Formula, Space group, System, Theory, Result
PaO4B, "P-1, triclinic", -, r2SCAN meta-GGA, magnetic moment 0.00 μB per atom
Ru2KP2, "I4/mmm, tetragonal", face: (0 0 1), r2SCAN meta-GGA, share of the equilibrium shape on {001} 51 %